Within DFT-PBEsol, D022 hafnium trialuminide (I4/mmm) is found to have a phonon-limited electrical resistivity at 300 K in the lowest-resistivity direction of 9.63 μΩ-cm, a resistivity anisotropy ρ_max/ρ_min of 1.08, an electron-phonon resistivity at 77 K in the Ziman approximation of 1.13 μΩ-cm, a temperature coefficient of resistivity (TCR) due to electron-phonon scattering at 300 K of 0.39 % per K, an electron mean free time in the Drude model at 300 K of 21.2 fs and a ħω_p (PBEsol) of 4.83 eV.

Within DD-r2SCANH with spin-orbit coupling, LiYS2 (I41/amd) is found to have a calculated E_g of 3.49 eV.

ClNTa (R-3m) was studied in r2SCAN+rVV10, where its volume equals 16.0 Å^3/atom.

Br2FKSn (Imm2) was studied in r2SCAN+rVV10, where its volume equals 27.8 Å^3/atom.

Within DFT-r2SCAN, H6IrNa2Ni (Fm-3m) is found to have a volume of 8.4 Å^3/atom.

Within G0W0 with spin-orbit coupling, As3BLi6 (R-3c) is found to have a calculated E_g of 1.53 eV.

Within optB86b-vdW, palladium sulfite (P2_1/m) is found to have a formation energy of -0.91 eV/atom.

Ba3In2UO9 (P-3m1) was studied in r2SCAN+rVV10, where its net spin moment equals 0.00 Bohr magnetons per atom.

Within DFT-r2SCAN, C6Ca (R-3m) is found to have a formation energy of -0.06 eV/atom.

Tb2NiAsP (P63/mmc) was studied in DFT-r2SCAN (remark: 4f moments left out), where its net spin moment equals 0.00 Bohr magnetons per atom.

Within DFT-r2SCAN, Rb2Se3 (Cmc2_1) is found to have a net spin moment of 0.00 Bohr magnetons per atom.

Within DFT-r2SCAN, BIrNa (P4/nmm) is found to have a solar-weighted absorptance of a planar surface of 60 %, a −ε′/ε″ (633 nm) of 0.00, a spectral reflectance at 633 nm of 26 %, a daylight transmittance at a film thickness of 10 nm of 62 %, a reflectance contrast between polarisations at 633 nm of 18 points and an ω_p,mid/ω_p,max (principal values) of 1.

Ag2MoO6Te (R3) was studied in at 0 K, r2SCAN, where its maximum clamped Pockels coefficient r^S equals 10.41 pm/V, its clamped n³r along the optimal direction equals 128.1 pm/V and its highest ratio of constant-strain n³r to relative permittivity along the field equals 7.72 pm/V.

LuY2Tc (Pnma) was studied in a learned potential, quasi-harmonic to first order, on a structure that the potential relaxed and DFT didn't, where its orientationally averaged coefficient of linear thermal expansion α at 300 K from a machine-learned interatomic potential equals 9.0 ppm/°C, its mean linear thermal expansion coefficient from 300 to 1000 K predicted by a machine-learning potential equals 9.2 ppm/°C, its Grüneisen parameter γ at 300 K (MLIP) equals 1.11, its thermal pressure coefficient at 300 K from a machine-learning potential equals 1.72 MPa/K, its linear thermal expansion coefficient along the a axis at 300 K from a machine-learning potential equals 17.3 ppm/°C and its b-axis CTE at 300 K (ML potential) equals 12.6 ppm/°C.

Within DFT-r2SCAN, BFO3Pb2 (P6_3/m) is found to have a net spin moment of 0.00 Bohr magnetons per atom.

Ru2Ta3V (Cmmm) was studied in r2SCAN+rVV10, where its frequency of the highest vanadium-51 nuclear quadrupole resonance (NQR) line equals 1.18 MHz.